DFT results

When a neutral Te atom on Ge's site in clean Ge(001)-2×1 with −3.0% in-plane biaxial strain (1.20 nm² supercell) is calculated with r2SCAN+rVV10 (remark: its electronic state is in doubt), the ⟨d(Te–host)⟩, layer 3, between dimer rows is 2.71 Å.